Simulation summary

| Crystal | Space group | System | Method | Remark | Result | observed |
|---|---|---|---|---|---|---|
| InMgON | Pca2₁, orthorhombic | - | HSE06 | - | computed bandgap energy 1.96 eV | - |
| Zr4GaGe7 | Pmm2 | spin-orbit: if heavy | r2SCAN | - | ρph(300 K) along the best-conducting direction (r2SCAN, SOC-corrected where applicable) 19.39 μΩ cm; ρ_max/ρ_min over directions (r2SCAN, SOC-corrected where applicable) 3.56; phonon-limited resistivity at 77 K from the Ziman formula (r2SCAN, including any spin-orbit correction) 3.67 μΩ cm; phonon-limited TCR at room temperature 0.371 % per K; r2SCAN Drude scattering time τ of electrons at room temperature, including any SOC correction 18.2 fs; r²SCAN intraband plasma frequency with spin-orbit coupling correction, if any 3.10 eV | - |
| microcline AlKSi₃O₈ | - | - | r2SCAN | - | magnetization M 0.00 μB per atom | - |
| RhNi₂Mo | Pmm2, orthorhombic | - | r2SCAN | - | magnetization M 0.00 μB per atom | - |
| SiNCl | Pca2₁, orthorhombic | - | optB86b-vdW | - | mean atomic volume 17.6 A^3/atom | - |
| Sc2O3 | R-3c | - | HSE06 | - | computed minimum vertical gap between the valence and conduction bands 6.19 eV; density ρ 3.94 g/cc; energy relative to competing phases 40 meV per atom | Sc2O3 (cubic, Ia-3): band gap = 6.0 eV, density = 3.86 g/cm³ |
| Cu₂CeK₂S₄ | C2/m, monoclinic | - | HSE06 | - | computed minimum vertical gap between the valence and conduction bands 1.67 eV; density ρ 3.86 g/cc; energy relative to competing phases 30 meV per atom | - |
| AlMn₆Ge | P4/mmm, tetragonal | - | r2SCAN | - | heat of formation -0.17 eV atom⁻¹ | - |
| PbTh₂C | P6₃/mmc, hexagonal | spin-orbit: if heavy | Eliashberg theory (on r2SCAN's linear response, with PBEsol's spin-orbit correction) | - | r2SCAN superconducting coherence length in the clean limit, including any spin-orbit correction 79 nm; r2SCAN Fermi-surface spread of the superconducting gap Δk, including any spin-orbit correction 70 %; λ × mean-squared phonon energy from r2SCAN (SOC correction included, if any) 199 meV² | - |
| LaN2 | P-1 | - | HSE06 | - | mean atomic volume 14.6 A^3/atom | - |
| PtHo₄Si₃ | Pmm2, orthorhombic | - | phonons alone in r2SCAN, at 300 K | - | r2SCAN electron mean free path at room temperature 5.1 nm | - |
| SnHf₃O₈ | P2, monoclinic | temperature: 300 | HSE06 | - | largest principal value of the lattice thermal conductivity tensor at room temperature (HSE06, phonon BTE) 13.96 W/(m·K); HSE06-BTE average κ_lat at room temperature with no isotope scattering 12.24 W/(m·K); four-phonon scattering fraction for heat-carrying phonons at room temperature (BTE, HSE06) 3.0 %; phonon mean free path at 50% cumulative lattice thermal conductivity at room temperature (BTE, HSE06) 64.4 nm; lattice thermal conductivity κa at room temperature (Boltzmann transport, HSE06 hybrid functional) 13.72 W/(m·K); bb component of the lattice thermal conductivity tensor at room temperature (BTE with HSE06 force constants) 9.16 W/(m·K) | - |
| Ca2PdCu | P21/m | - | r2SCAN | - | intrinsic resistivity at 300 K 9.1 μΩ cm | - |
| Nb₂AuSe₆ | C2/m, monoclinic | - | r2SCAN+rVV10 | - | current spin polarization P (majority minus minority) 0.00 %; Fermi velocity (RMS average) 3.48 10⁵ m/s; minimum directional plasma frequency 0.70 eV; ρλ product 41.7 10⁻¹⁶ Ω m²; ρλ along the best axis 18.3 10⁻¹⁶ Ω m²; ρλ figure of merit along the least favorable axis 242.7 10⁻¹⁶ Ω m² | - |
| AlNbTiC | P3̄m1, trigonal | - | r2SCAN, for the best-conducting or the mean polarisation | above a zero of ε1 at 0.88 eV that is too damped to count | lowest plasmon resonance energy (max-conductivity or avg. polarization) 17.90 eV | - |
| Ta5SeS | I4mm | - | vdW-DF-cx | - | mean atomic volume 17.4 A^3/atom | - |
| Dy₅Se₇ | C2/m, monoclinic | - | r2SCAN | - | bulk modulus K 71 GPa | - |
| HoTlTe₄ | P4/nbm, tetragonal | - | HSE06 | 4f levels left out | computed minimum vertical gap between the valence and conduction bands 1.59 eV | - |
| KSr6 | R-3 | (41-50) surface | r2SCAN | - | γ_surf 0.30 J m-2 | - |
| ZnMg₂O₃ | P3̄m1, trigonal | - | r2SCAN with the gap of HSE06, with independent particles | - | extinction coefficient k of the film at 633 nm 0.00; film n at 633 nm 1.81 | - |
| TaTl₃Se₄ | I4̄3m, cubic | - | perturbation theory (r2SCAN) | - | ε∞ (AMSET input) 7.2 | - |
| Hg₂Sr₅ | C2/c, monoclinic | - | r2SCAN | - | absolute reflectance anisotropy between polarizations at 555 nm 2 points | - |
| La2GeS | I41/amd | - | r2SCAN | - | density ρ 5.59 g/cc; energy relative to competing phases -11 meV per atom; cohesive energy of the solid 5.42 eV atom⁻¹; N(EF) 0.19 per eV per atom | - |
| V₂CdO₆ | C2/m, monoclinic | - | HSE06 | - | magnetization M 0.00 μB per atom | - |